- barium manganese arsenide(101) (I4/mmm), 7.5 Å thick layer: AM05 (remark: not the ground state) density of states within about 0.2 eV of the Fermi level 0.712 states/eV per atom, spin polarisation near the Fermi level 6.73 %, largest spin moment on one atom 3.230 μB
- CoFePt<sub>2</sub>(110) (Pmmm), 4.4 Å thick layer: GGA-PBE (remark: doubtful) density of states within about 0.2 eV of the Fermi level 1.049 states/eV per atom, spin polarisation near the Fermi level -56.21 %, largest spin moment on one atom 3.155 μB
- CoNi<sub>2</sub>Si<sub>6</sub> (Immm): LDA density of states within about 0.2 eV of the Fermi level 0.165 states/eV per atom
- RuCoSi2 (P4/mmm), (110) surface, 8.2 Å film: LDA density of states within about 0.2 eV of the Fermi level 0.411 states/eV per atom
- MoNi(101) (P4/mmm), 10.7 Å thick layer: GGA-PBE density of states within about 0.2 eV of the Fermi level 1.002 states/eV per atom
- vanadium(III) oxybromide (Pmmn), two-dimensional crystal, N = 2 layers: PBE+D3(BJ) density of states within about 0.2 eV of the Fermi level 0.772 states/eV per atom, spin polarisation near the Fermi level 100 %, largest spin moment on one atom 1.498 μB
- MoS<sub>4</sub>Ta (Pmmn), two-dimensional crystal, N = 2 layers: LDA (VWN) density of states within about 0.2 eV of the Fermi level 0.453 states/eV per atom
- Ge<sub>2</sub>PtZr(100) (Pmn2<sub>1</sub>), 8.2 Å thick layer: r²SCAN density of states within about 0.2 eV of the Fermi level 0.475 states/eV per atom